Computed values

| Crystal | Space group | Case | Functional | Remark | Result |
|---|---|---|---|---|---|
| Ca₃VCAs₂ | No. 187 | Lu substitutional on vanadium, substituted fraction x = 1/4 | DFT (PBEsol) | - | average DOS within approximately ±0.4 eV of the Fermi level 0.618 states/eV per atom; spin polarisation near the Fermi level 21.10 %; total magnetic moment per cell 6.216 μ_B; maximum spin magnetic moment on a single atom 1.620 μ_B |
| Hf2Ti2C3N | R-3m | (11-20) surface, 7.9 Å film | DFT (LDA) | doubtful: it includes the strain energy of another functional's geometry | surface formation energy 3.75 J/m² |
| intermetallic CoAgAl₂ | No. 123 | - | DFT (PBEsol) | - | average DOS within approximately ±0.2 eV of the Fermi level 0.345 states/eV per atom; average Fermi velocity 6.185 10⁵ m/s; spin polarisation near the Fermi level 3.67 %; maximum spin magnetic moment on a single atom 0.524 μ_B |
| WMoS2Se2 | P-3m1 | Fe substituting for W, 1 in 6 | PBE+D3(BJ) | - | substitution energy 2.39 eV |
| gallium aluminum phosphide GaAl₂P₃ | No. 44 | (010)-oriented surface, 11.6 Å thick film | DFT (r2SCAN) | - | VBM depth below vacuum 5.83 eV |
| hafnium tantalum carbide HfTa₂C₃ | No. 12 | O substitutional on C (site 1 of 2), substituted fraction x = 1/15 | MACE-MPA-0 (machine-learned potential) | - | substitution energy -2.47 eV |
| TiMo₃CN | No. 44 | (010)-oriented surface, 6.4 Å thick film | DFT (PBE) | doubtful: it includes the strain energy of another functional's geometry | surface formation energy 2.02 J/m² |
| ordered In₀.₂₅Ga₀.₇₅Sb | No. 215 | neutral missing Sb atom, supercell size: 32 atoms | DFT (PBE) | - | mean radial displacement of the defect's first coordination shell (positive outward) -0.327 angstrom; largest displacement of a host atom 1.253 angstrom |
| gallium tin telluride GaSnTe₂ | No. 123 | neutral missing Ga atom, 32-atom supercell, elemental reference states | PET-OMAD-S (machine-learned potential) | - | defect formation enthalpy ΔH_f 0.62 eV |
| iron ruthenium zinc germanide FeRu₃Zn₂Ge₂ | No. 107 | - | DFT (LDA) | - | average DOS within approximately ±0.4 eV of the Fermi level 0.827 states/eV per atom; spin polarisation near the Fermi level -46.07 %; maximum spin magnetic moment on a single atom 2.055 μ_B |
| ordered Mg₀.₅Zn₀.₅O | No. 156 | (112̄0)-oriented surface, 6.6 Å thick film | DFT (LDA) | - | VBM depth below vacuum 6.16 eV |
| B2 RuTi | - | (110)-oriented surface, 8.7 Å thick film | DFT (PBE) | - | average DOS within approximately ±0.2 eV of the Fermi level 0.723 states/eV per atom |